First-principles data

Crystal  Symmetry  Theory  Bulk elastic modulus [GPa]
Sn8Ge3Si  P-4, tetragonal  DFT-r2SCAN  49
CaRhIr  Imma  DFT-r2SCAN  159
ordered TiGe0.5Si1.5  C2, monoclinic  DFT-r2SCAN  141
Hf2InC MAX phase  P63/mmc  DFT-r2SCAN  139
Ba5O3Se2  Immm  r²SCAN+rVV10  53
Sr4Ta3VO12  I4_1/a, tetragonal  DFT-r2SCAN  170
ordered CdAs1.5P0.5  C2, monoclinic  r²SCAN+rVV10  49
Nb3Mo3AlSi  R3  DFT-r2SCAN  212
Eu2AgInAs2H2  P-4m2, tetragonal  DFT-r2SCAN  49
Tl2Cu2SiTe4  Ibam, orthorhombic  r²SCAN+rVV10  30
Zr3C2Te  P6_3/mmc, hexagonal  r²SCAN+rVV10  168
GaSiTe  R-3m, rhombohedral  r²SCAN+rVV10  35